DFT results

We ran r²SCAN + T-matrix and Boltzmann transport on Ce on Al's site in wurtzite AlN in P63mc (neutral, 1 unpaired electron, 1e20 defects/cm³, averaged over directions) (remark: this method missed its lab check; leaves out scattering by the defect's spin or reorientation) and found that its lattice thermal conductivity at 300 K (with only the defect's mass change) is 132 W/(m K) and its lattice thermal conductivity at 300 K (with only the defect's force-constant change) is 156 W/(m K). When an O atom (of a hydroxyl; neighbours Zn at 2.05 Å (which has 4 O), In at 2.21 Å (5 O), In at 2.26 Å (4 O); H at 0.975 Å; 0.97 Å from the defect) at interstitial H (charge -1; as a hydroxyl; nearest metals Zn at 2.5 Å, Zn at 2.6 Å, Zn at 2.6 Å, In at 2.7 Å and In at 2.8 Å) in non-crystalline In-Zn oxide of metal composition In:Zn = 2:1 is calculated with HSE06 on r²SCAN geometries (remark: such values missed their lab check; a learned potential made the glass; it may ionize in a larger cell; metals trap two of the electrons, and in HSE06 such forms are almost never as stable as charge +1), the quadrupole coupling C_Q of ¹⁷O is -6.45 MHz and the field-gradient asymmetry η is 0.62. We ran DD-PBE0 on HSE06 geometries on K_i-Zr_Si in alpha-quartz silica in P3221, no. 154 (charge 0, spin 1/2, about C1 symmetry, nucleus: O with 1 Si at 1.58 Å, 1 Zr at 2.03 Å and 1 K at 2.65 Å, 2.03 Å from the atom with the most spin) (remark: this charge is never the stable one) and found that its isotropic ¹⁷O hyperfine coupling a is -1.74 MHz, its axial ¹⁷O hyperfine coupling b (A∥ = a + 2b) is -3.21 MHz, its quadrupole coupling eQVzz/h of ¹⁷O is -2.96 MHz and its net spin on the atom (in its Voronoi cell) is 0.050 electrons. When an H atom (of a hydroxyl; nearest O at 1.018 and 1.54 Å; its O has Ga at 1.89 Å (which has 4 O), Zn at 2.03 Å (4 O), Zn at 2.13 Å (5 O)) at interstitial H (charge +1; as a hydroxyl; nearest metals Ga at 2.2 Å, Zn at 2.4 Å, Zn at 2.4 Å, Zn at 2.5 Å and In at 2.7 Å) in a-InGaZnO4 (cooling rate 3 K/ps) is calculated with DFT-r2SCAN (remark: such values missed their lab check, which had only other elements; a learned potential made the glass), the quadrupole coupling C_Q of ²H is 0.150 MHz and the field-gradient asymmetry η is 0.12. We ran DFT-HSE06 on Sc on Hf's site next to Ta on Hf's site in HfO2 in Pca21 (charge +1, spin 1/2, about C1 symmetry, nucleus: O with 3 Hf at 2.01 to 2.23 Å, 2.57 Å from the atom with the most spin) (remark: the electron may be partly the host's own) and found that its net p spin on the atom (in its PAW sphere) is 0.075 electrons. When O_P-N_P in zinc blende indium phosphide (charge 0, spin 1/2, about Cs symmetry, nucleus: In with 1 N at 2.23 Å and 3 P at 2.58 to 2.59 Å, 3.72 Å from the atom with the most spin) is calculated with PBEsol on HSE06 geometries (remark: the isotropic part lacks core polarization), the isotropic ¹¹⁵In hyperfine coupling a is 184 MHz and the axial ¹¹⁵In hyperfine coupling b (A∥ = a + 2b) is 7.21 MHz. We ran optB88-vdW//rev-vdW-DF2 on the reaction Al(C2H5)3* → Al(C2H5)2* + C2H5* on Al/Sc-terminated Al3Sc(111) precovered with 3.4 N(CH3)2 per nm² (1.16 nm² cell) (remark: the same calculation in rev-vdW-DF2 missed its lab check on clean surfaces' barriers; the layer rearranges into a higher form than its reference, and a lower one may exist; any barrier to entering the layer is left out) and found that its energy of the transition state relative to the gas-phase reactant is 0.08 eV. We ran r²SCAN ΔSCF on a metal with a share of the trapped electrons at interstitial H (charge -1; with two electrons trapped on metals) in amorphous 1:1:4 indium-gallium-zinc oxide (remark: not checked against measurements; a learned potential made the glass; most sites may ionize in a larger cell; some sites aren't minima in HSE06; some sites include a lasting rearrangement of the glass; most sites are probably less stable than at charge +1) and found that its scatter (1σ) of the core-level Ga 2p binding-energy shift (over 5 sites where that is Ga) is 0.43 eV. When Mn segregant at the O-terminated Cu(111)/α-Al2O3(0001) coincidence interface (most compressed Cu site, solute density 1/0.72 nm⁻², coincidence cell 13:4, twist 13.9°, ε(Al2O3) = -4.2%, -4.2%) is calculated with DFT-r2SCAN (remark: not checked against measurements; an idealized interface, with no sites tried inside the Al2O3; a lower, rearranged form isn't counted; the host has moments that may be an artifact), the segregation energy from a substitutional site in bulk Cu (negative if bound) is -2.35 eV. We ran transition-state theory on PBEsol with r²SCAN+rVV10's prefactor on isolated Co_ad on Ir(111) (biaxial tension, ε = 3%) (remark: not checked against measurements) and found that its rate per path of hopping in the easiest direction (25 °C) is 200000 s⁻¹, its rate per path of hopping in the easiest direction (100 °C) is 5.5e+06 s⁻¹, its rate per path of hopping in the easiest direction (250 °C) is 2.4e+08 s⁻¹ and its rate per path of hopping in the easiest direction (400 °C) is 2e+09 s⁻¹. When the second transition state in the aqueous oxidation of the Si-As bond of SiF3-AsH2 (a cluster model of arsenic-doped silicon) by peracetic acid (3 further explicit waters, etchant at 1 mol/L, multistep oxidation; at this point: As-O forms, Si-As breaks, O-O breaks and H transfer) is calculated with ωB97M-V/SMD//B3LYP-D4, the Si-As Wiberg bond order (bond to the leaving group) is 0.72, the intrinsic atomic orbital charge on the central Si is 1.77 e and the intrinsic atomic orbital charge on the leaving As is -0.06 e. When the reaction SiH2I2* → SiHI2* + H* on Si-terminated IrSi(011) (axes b < a < c) precovered with 4.4 PF3 per nm² (surface cell area 1.57 nm²) is calculated with r²SCAN+rVV10//rev-vdW-DF2 (remark: the same calculation in rev-vdW-DF2 missed its lab check on clean surfaces' barriers; the barrier may be too low, as DFT didn't follow the whole path; it binds differently on the clean surface), the energy of the transition state less that on the clean surface, both relative to the gas is 1.80 eV. We ran ωB97M-V/C-PCM//B3LYP-D4 on the aqueous cleavage of the Si-O bond of Si(OH)3-OSi(OH)3 (a cluster model of SiO2) by water (6 further explicit waters, in pure water, associative path) (remark: this method missed its lab check; the change with temperature is unreliable) and found that its log10 of the Eyring rate per bond in s⁻¹ (80 °C, in pure water) is -0.1 and its log10 of the Eyring rate per bond in s⁻¹ (160 °C, in pure water) is 0.4. When isolated Nb(ads) at step B (triangular microfacet) of Rh(111) is calculated with transition-state theory on PBEsol (remark: the same calculation in r2SCAN+rVV10 missed its lab check on barriers; the adatom is metastable, as it's lower once it enters or rearranges the surface), the rate per path of hopping on the terrace (25 °C) is 780000 s⁻¹, the rate per path of hopping on the terrace (100 °C) is 1.6e+07 s⁻¹, the rate per path of hopping on the terrace (250 °C) is 5.2e+08 s⁻¹ and the rate per path of hopping on the terrace (400 °C) is 3.5e+09 s⁻¹. We ran r²SCAN-D4//ωB97X-D3(BJ) on the gas-phase dissociative ionization e⁻ + VCl3(OSiMe3) → VCl2(OSiMe3)⁺ + Cl + 2 e⁻ (remark: not checked against measurements) and found that its thermochemical threshold energy at 0 K is 11.32 eV. We ran PBEsol on HSE06 geometries on an O vacancy with added Cl (charge +1; 0.4 Å into the amorphous SiO2 from the interface; nearest its centre are Cl at 0.0 Å, Si at 2.1 Å and In at 2.6 Å) in a stack of a-SiO2/a-InGaZnO4 stack (model 2) (remark: atoms' shifts narrowly missed their lab check; one small model of the interface; includes a wider rearrangement of the stack) and found that its initial-state Zn 2p binding-energy shift caused by the defect (one atom 3.5 Å from the defect's centre) is 0.25 eV, its initial-state O 1s binding-energy shift caused by the defect (one atom 3.6 Å from the defect's centre) is 0.74 eV, its initial-state O 1s binding-energy shift caused by the defect (one atom 3.7 Å from the defect's centre) is 0.10 eV and its initial-state Zn 2p binding-energy shift caused by the defect (one atom 3.7 Å from the defect's centre) is 0.37 eV. We ran DFT-r2SCAN on Zr_Y-Al_Y in cubic yttria (charge +2, C1 symmetry, further mode above the host's phonon bands: the only one, largest on an O with 1 Zr, 2 Y, 1 O and 1 Al as neighbours) and found that its harmonic wavenumber is 665 cm-1. We ran collision-limit rate theory on PBE0-D3(BJ)//ωB97X-D3(BJ) on the gas-phase protolysis WH3(O)F + H2 → WH4(O) + HF (remark: the same calculation in ωB97M-V missed its lab check on rates; no saddle was found, and the real rate may be far lower) and found that its log10 of an upper bound on the rate constant in cm³ molecule⁻¹ s⁻¹ (100 °C, high-pressure limit) is -33.3, its log10 of an upper bound on the rate constant in cm³ molecule⁻¹ s⁻¹ (200 °C, high-pressure limit) is -27.9, its log10 of an upper bound on the rate constant in cm³ molecule⁻¹ s⁻¹ (300 °C, high-pressure limit) is -24.4 and its log10 of an upper bound on the rate constant in cm³ molecule⁻¹ s⁻¹ (400 °C, high-pressure limit) is -21.9. We ran rev-vdW-DF2 on CH2N* → HCN* + H* on the Sc/Si-terminated ScSi(010) surface (lattice constants c < a < b) and found that its C-H distance in the transition state (breaking bond) is 1.60 Å, its magnitude of the transition state's imaginary frequency (rigid slab) is 807 cm-1, its net Bader charge on the adsorbate in the transition state is -1.34 e and its zero-point correction to the forward barrier is -0.16 eV. We ran DD-r²SCAN on a Zn_Ge center in rutile germania (net magnetization 2 μB (q = 0), 1 μB (q = -1), metastable geometry for q = 0) (remark: a lower electronic state was found; a real capture probably passes through an excited state; from an extrapolated curve; such barriers missed their lab check, and real ones can be far lower) and found that its classical capture barrier from the configuration-coordinate curves (electron capture at charge 0) is 0.87 eV, its Marcus capture barrier (electron capture at charge 0) is 0.52 eV, its classical capture barrier from the configuration-coordinate curves (hole capture at charge -1) is 0.03 eV and its Marcus capture barrier (hole capture at charge -1) is 0.01 eV. When an In atom (bonded to 5 O; 3.18 Å from the defect) at interstitial H (charge -1; as H on metal; nearest metals Ga at 1.7 Å, In at 1.9 Å, Ga at 3.0 Å, In at 3.2 Å and In at 3.4 Å) in non-crystalline In-Ga oxide of metal composition In:Ga = 2:1 is calculated with DFT-r2SCAN (remark: not checked against measurements; a learned potential made the glass; the structure isn't a minimum in HSE06; usually not the lowest form at this charge; without the cell's charged background, about 0.2 eV higher per unit of positive charge; with the core hole its sign may differ), the initial-state In 1s binding-energy shift (relative to its element's mean in the defect-free film) is 0.04 eV and the initial-state In 1s binding-energy shift (relative to the same atom without the defect) is 0.00 eV. We ran LAK on r²SCAN geometries on an O atom (bonded to 2 In, 1 Ga and 1 Zn; 2.37 Å from the defect) at interstitial H (charge +1; as a hydroxyl; nearest metals In at 2.6 Å, In at 2.7 Å, In at 2.7 Å, Zn at 2.9 Å and Ga at 2.9 Å) in amorphous 5:1:6 indium-gallium-zinc oxide (remark: such values missed their lab check; a learned potential made the glass; includes a lasting rearrangement of the glass) and found that its quadrupole coupling C_Q of ¹⁷O is 3.64 MHz. We ran PBEsol ΔSCF on r²SCAN+rVV10 geometries on a surface O atom (bonded to 2 Zn, and to Ga of the adsorbate; 0.2 Å above the adsorbate-free surface's top heavy atom) beside the adsorbed product of the step O-GaMe2* + H2O → O-GaMe(OH)* + CH4 (earlier: GaMe3 binds at O-H and loses Me as CH4) on hydroxylated w-ZnO(0001) with a bridging OH coverage of 5.6 nm⁻² (coverage = 0.92/nm2) (remark: its lab check passed, but had no case like this; the slab has an unscreened polarization field; the slab's own field lowers the top's lines by roughly 0.2 eV against the substrate's; the product may have lower forms) and found that its core-level O 1s binding energy (from the vacuum level of the adsorbate-free surface, calibrated to one measured line) is 532.79 eV and its core-level O 1s binding-energy shift (relative to the substrate's own line) is -0.73 eV. We ran DFT-HSE06 on O on N's site with added H near the interface of Si3N4 on the polar faces of GaN (6.0 Å into the GaN from interface 2, the N face, (000-1), of GaN against Si3N4) (remark: one site in one model; one charge is only metastable; this method missed its lab check) and found that its transition level above valence band of GaN (+2/+1) is 4.00 eV. When a vacant Si site near the SiO2/Si(001) interface (structural model 3) (4.9 Å into the Si from interface 1, at a site bonded to 4 Si) is calculated with DFT-r2SCAN (remark: one site in one model; one charge is only metastable; a nearby site is lower; a lower state of another sort isn't counted; a broken-symmetry spin state; the same calculation in HSE06 missed its lab check), the transition level above valence band of Si (+1/0) is -0.01 eV. When Mn at the Σ13 (510) symmetric tilt boundary with a [001] tilt axis in bcc molybdenum (replacing Mo, 1.32 solute atoms per nm²) is calculated with LDA + Landauer transport (remark: the same calculation in r2SCAN missed its lab check on pure metals' clean boundaries; the functionals differ widely on the added resistance; what a magnetic solute adds depends strongly on the functional; the functionals differ on the solute's moment; may not be converged; its magnetic state is unsure), the specific resistance added to the clean boundary's is 0.004 fΩ m², the specific resistance is 0.554 fΩ m², the mean electron reflection probability is 41.6 % and the Landauer conductance per area is 0.7507 ×10¹⁵ S/m². We ran rev-vdW-DF2//r²SCAN+rVV10 on the reaction Mg(C5H5)2(g) → MgC5H5* + C5H5* (dissociative adsorption; MgC5H5 goes to the Ga atom and C5H5 to the N atom) at two top atoms that face each other across a trough (bare Ga and bare N) on GaN(11-20) clean surface (1.14 nm² surface cell) (remark: r2SCAN+rVV10 missed its lab check on barriers; a higher saddle may lie on the way; a lower path may exist; crowded by its periodic images; one fragment hasn't reached its own site; the saddle covers only a later part of the step; the saddle covers only part of the step) and found that its reverse barrier is 1.53 eV. We ran LDA on PBEsol geometries on randomly placed Ti atoms on Al sites in Al2Ti in Cmmm (6.2 per 100 lattice sites, or 9% of the Al sites, begun with parallel moments) (remark: relaxed without spin) and found that its mean size of an atom's magnetic moment is 0.00 μB and its largest size of an atom's magnetic moment is 0.01 μB. We ran r²SCAN on r²SCAN+rVV10 geometries on an F atom (in a molecule with no bond to the surface; bonded to H; accepting 2 H bonds from O, donating an H bond to O) of intact adsorbed HF on hydroxylated (0001) surface of α-Al2O3 with a bridging OH density of 15.3 nm⁻² (coverage = 0.73/nm2) and found that its Bader charge of F (ground state) is -0.82 e, its Bader charge of F (with the core hole, counting its charge) is 0.01 e and its adsorbate's gain of Bader electrons with the core hole (which overstates the charge transfer) is 0.17. When an O atom (neighbours Ga at 1.87 Å (which has 5 O), Zn at 1.90 Å (3 O), Ga at 1.92 Å (6 O)) in amorphous Ga-Zn oxide (Ga:Zn = 5:1) (defect-free, quenched sample 4) is calculated with LAK ΔSCF on r²SCAN geometries (remark: not checked against measurements; a learned potential made the glass), the core-level O 1s binding-energy shift (relative to its element's mean in the defect-free film) is -0.31 eV. When interstitial Mo in ferroelectric LiNbO3 in R3c is calculated with DD-RSH-CAM (remark: a lower state may be missing; an unsure finite-size correction; a charge may not be stable; the guest may have taken a host atom's site; this method missed its lab check on levels), the zero phonon line (hole capture at charge +5) is 3.13 eV, the relaxation energy (hole capture at charge +5) is 1.53 eV, the mean phonon energy (hole capture at charge +5) is 76 meV, the lower bound on the Huang Rhys factor (hole capture at charge +5) is 20.2, the classical barrier to nonradiative capture (hole capture at charge +5) is 0.42 eV and the emission peak if radiative (hole capture at charge +5) is 1.60 eV. We ran r²SCAN+rVV10 on the reaction Se-Se + H2 → Se-H + H-Se of one molecule with one Se-Se bond in GeSe2 glass (at one 2.41 Å bond picked for a low transition state, with the attacked Se bonded to 1 Ge and 1 Se, and the leaving Se to 1 Se and 1 Ge at an angle of 96° to the bond, with the molecule beside it, before it reacts) (remark: a learned potential made the glass) and found that its Bader charge of the attacked Se is -0.26 e, its Bader charge of the leaving Se is -0.24 e, its Bader charge of the molecule's attacking H is -0.01 e and its Bader charge of the transferred H is -0.03 e.